1. CdAlCrS4 [P4_122, tetragonal]: DFT (r2SCAN) nearest neighbours (Al–S) 2.42 Å, nearest neighbours (Cr–S) 2.43 Å, nearest neighbours (Cd–S) 2.49 Å
2. CaHfBr6 [P-31m]: r2SCAN+rVV10 nearest neighbours (Hf–Br) 2.62 Å, nearest neighbours (Ca–Br) 2.89 Å
3. Zr2MnIr2CuAl2 [P-4m2, tetragonal]: DFT (r2SCAN) nearest neighbours (Cu–Al) 2.72 Å, nearest neighbours (Ir–Al) 2.72 Å, nearest neighbours (Zr–Ir) 2.72 Å, nearest neighbours (Zr–Mn) 2.75 Å
4. CaYGa4 [I-4m2, tetragonal]: DFT (r2SCAN) nearest neighbours (Ga–Ga) 2.42 Å, nearest neighbours (Ca–Ga) 3.20 Å, nearest neighbours (Y–Ga) 3.20 Å
5. zinc oxide [Pnma, orthorhombic]: DFT (r2SCAN) nearest neighbours (Zn–O) 1.94 Å
6. ordered Rb0.75K0.25Br [Cmmm, orthorhombic]: r2SCAN+rVV10 nearest neighbours (K–Br) 3.33 Å, nearest neighbours (Rb–Br) 3.39 Å
7. Ba6Ca3Mg [P2_1/m, monoclinic]: DFT (r2SCAN) nearest neighbours (Ba–Mg) 3.80 Å, nearest neighbours (Ba–Ca) 3.98 Å, nearest neighbours (Ca–Ca) 4.14 Å
8. YNiRhGa2 [I-4m2]: DFT (r2SCAN) nearest neighbours (Ni–Ga) 2.41 Å, nearest neighbours (Rh–Ga) 2.41 Å, nearest neighbours (Y–Ga) 3.13 Å
9. VCrIr3 [P-1, triclinic]: DFT (r2SCAN) nearest neighbours (V–Ir) 2.57 Å, nearest neighbours (Cr–Ir) 2.59 Å
10. NaAc2NbO6 [P2_1/c, monoclinic]: DFT (r2SCAN) nearest neighbours (Nb–O) 1.99 Å, nearest neighbours (Na–O) 2.32 Å, nearest neighbours (Ac–O) 2.48 Å
11. Ti2Ta2Ir [I4/mmm]: DFT (r2SCAN) nearest neighbours (Ti–Ir) 2.72 Å, nearest neighbours (Ti–Ta) 2.81 Å
12. Dy2Fe3Si5 [P4/mnc, tetragonal]: DFT (r2SCAN) nearest neighbours (Fe–Si) 2.30 Å, nearest neighbours (Dy–Si) 2.74 Å
13. V2Ga5 [P4/mbm]: DFT (r2SCAN) nearest neighbours (V–Ga) 2.65 Å, nearest neighbours (Ga–Ga) 2.69 Å
14. Ca3Pd12Bi [P4/mmm, tetragonal]: DFT (r2SCAN) nearest neighbours (Pd–Bi) 2.86 Å, nearest neighbours (Pd–Pd) 2.86 Å, nearest neighbours (Ca–Pd) 2.87 Å
15. Pd7Cu4Ga [P-3m1, trigonal]: DFT (r2SCAN) nearest neighbours (Cu–Cu) 2.45 Å, nearest neighbours (Pd–Ga) 2.46 Å, nearest neighbours (Pd–Cu) 2.54 Å
16. Sc6SnP2Se3 [C2/m]: DFT (r2SCAN) nearest neighbours (Sc–P) 2.61 Å, nearest neighbours (Sc–Se) 2.70 Å, nearest neighbours (Sc–Sn) 2.80 Å
17. BeB12C2 [R-3m, rhombohedral]: DFT (r2SCAN) nearest neighbours (B–C) 1.56 Å, nearest neighbours (Be–C) 1.66 Å, nearest neighbours (B–B) 1.73 Å
18. TlRuCl6 [C2/c]: r2SCAN+rVV10 nearest neighbours (Ru–Cl) 2.29 Å, nearest neighbours (Tl–Cl) 3.11 Å
19. CoPtSb6 [C2/m, monoclinic]: r2SCAN+rVV10 nearest neighbours (Co–Sb) 2.53 Å, nearest neighbours (Pt–Sb) 2.65 Å
20. Ta3V3Sn2 [R32, rhombohedral]: DFT (r2SCAN) nearest neighbours (Ta–V) 2.57 Å, nearest neighbours (V–Sn) 2.84 Å
21. Tl2NpI4Br2 [C2/m, monoclinic]: r2SCAN+rVV10 nearest neighbours (Np–Br) 2.73 Å, nearest neighbours (Np–I) 2.99 Å, nearest neighbours (Tl–Br) 3.38 Å
22. LiMnSb [P4/nmm, tetragonal]: DFT (r2SCAN) nearest neighbours (Mn–Sb) 2.76 Å, nearest neighbours (Li–Sb) 2.84 Å
23. Ag3Au2Br8 [P-1, triclinic]: r2SCAN+rVV10 nearest neighbours (Au–Br) 2.50 Å, nearest neighbours (Ag–Br) 2.67 Å
24. BaLaBiNiO6 [P1, triclinic]: r2SCAN+U nearest neighbours (Ni–O) 2.06 Å, nearest neighbours (Bi–O) 2.09 Å, nearest neighbours (La–O) 2.45 Å, nearest neighbours (Ba–O) 2.62 Å
25. BaPtAl9 [P6_3/mmc, hexagonal]: DFT (r2SCAN) nearest neighbours (Pt–Al) 2.57 Å, nearest neighbours (Ba–Al) 3.44 Å
26. Ac3Cu2CmO8 [P4mm, tetragonal]: DFT (r2SCAN) nearest neighbours (Cu–O) 2.02 Å, nearest neighbours (Cm–O) 2.34 Å, nearest neighbours (Ac–O) 2.44 Å
27. C18H10F4I2OS [P-1, triclinic]: r2SCAN+rVV10 nearest neighbours (C–H) 1.08 Å, nearest neighbours (C–F) 1.33 Å, nearest neighbours (C–C) 1.38 Å, nearest neighbours (O–S) 1.51 Å, nearest neighbours (C–I) 2.08 Å
28. VCo5 [Cmmm, orthorhombic]: DFT (r2SCAN) nearest neighbours (Co–Co) 2.46 Å, nearest neighbours (V–Co) 2.48 Å
29. magnesium hydride [Pnma, orthorhombic]: DFT (r2SCAN) nearest neighbours (Mg–H) 1.97 Å
30. Ba8Ca [I4/mmm, tetragonal]: DFT (r2SCAN) nearest neighbours (Ba–Ba) 4.37 Å, nearest neighbours (Ba–Ca) 4.40 Å
31. MgTiCu4Ga2 [P4/mmm, tetragonal]: DFT (r2SCAN) nearest neighbours (Cu–Ga) 2.57 Å, nearest neighbours (Ti–Cu) 2.57 Å, nearest neighbours (Mg–Cu) 2.62 Å
32. BaSrSn4 [F-43m]: DFT (r2SCAN) nearest neighbours (Sn–Sn) 3.09 Å, nearest neighbours (Ba–Sn) 3.78 Å, nearest neighbours (Sr–Sn) 3.81 Å